With SevenNet-l3i5 (machine-learned potential), we obtain for Cu4La3Ge4 (No. 217) a volume of 20.0 Å³ per atom.
Calculations on CsRbPdC2 (P3m1) with OFR2 yield an E_form of -0.02 eV per atom.
Calculations on InVSbF6 (No. 143) (up-up-down magnetic order) with r2SCAN0 yield a magnetization M of 0.11 Bohr magnetons per atom.
With r²SCAN, we obtain for ScSiO (No. 166) (cell parameters taken from YSiO) a 50th-percentile optical transition energy of 3.245 eV.